DFT results

When In$_2$Te$_3$ in Cm, #8 is calculated with r²SCAN+SOC, the valence-band spin splitting Δ$_v$ is 120 meV, the conduction-band spin splitting is 24 meV and the spin-splitting coefficient α$_{CB}$ is 0.58 eV Å.
When SrSnS$_2$ in Pmn2$_1$, #31 is calculated with r²SCAN+SOC, the valence-band spin splitting Δ$_v$ is 2 meV and the conduction-band spin splitting is 59 meV.
When Ga$_2$O$_3$ in Cmc2$_1$, #36 is calculated with r²SCAN+SOC, the valence-band spin splitting Δ$_v$ is 0.00 meV and the conduction-band spin splitting is 0.00 meV.
When Ag2 Ga1 Sc1 Se4 in I-4, no. 82 is calculated with r²SCAN+SOC, the valence-band spin splitting Δ$_v$ is 41 meV and the conduction-band spin splitting is 0.00 meV.
When ordered Cs$_{1.5}$Rb$_{0.5}$CdBr$_4$ in P$\bar{3}$m1, #164 is calculated with r²SCAN+SOC, the valence-band spin splitting Δ$_v$ is 0.00 meV, the valence-band spin-splitting constant is 0.00 eV Å, the conduction-band spin splitting is 0.00 meV and the spin-splitting coefficient α$_{CB}$ is 0.00 eV Å.
When In2S3 in R-3c is calculated with r²SCAN+SOC, the valence-band spin splitting Δ$_v$ is 0.00 meV, the valence-band spin-splitting constant is 0.00 eV Å, the conduction-band spin splitting is 0.00 meV and the spin-splitting coefficient α$_{CB}$ is 0.00 eV Å.
We ran r²SCAN+SOC on Ca(BC4N4)2·3H2O in P-1 and found that its valence-band spin splitting Δ$_v$ is 0.00 meV, its valence-band spin-splitting constant is 0.00 eV Å, its conduction-band spin splitting is 0.00 meV and its spin-splitting coefficient α$_{CB}$ is 0.00 eV Å.
We ran r²SCAN+SOC on ZnInF$_4$ in P1, #1 and found that its valence-band spin splitting Δ$_v$ is 0.00 meV and its conduction-band spin splitting is 0.00 meV.
We ran r²SCAN+SOC on RbTl$_2$NbBr$_8$ in P2/m, #10 and found that its valence-band spin splitting Δ$_v$ is 0.00 meV, its valence-band spin-splitting constant is 0.00 eV Å, its conduction-band spin splitting is 0.00 meV and its spin-splitting coefficient α$_{CB}$ is 0.00 eV Å.
When LiZr(CO$_3$)(PO$_4$) in P2$_1$, #4 is calculated with r²SCAN+SOC, the valence-band spin splitting Δ$_v$ is 0.00 meV and the conduction-band spin splitting is 17 meV.
We ran r²SCAN+SOC on CsBiSnCl6 in P312 and found that its valence-band spin splitting Δ$_v$ is 7 meV, its conduction-band spin splitting is 43 meV and its spin-splitting coefficient α$_{CB}$ is 0.30 eV Å.
We ran r²SCAN+SOC on SrZrSi$_2$O$_7$ in P2$_1$/c, #14 and found that its valence-band spin splitting Δ$_v$ is 0.00 meV, its valence-band spin-splitting constant is 0.00 eV Å, its conduction-band spin splitting is 0.00 meV and its spin-splitting coefficient α$_{CB}$ is 0.00 eV Å.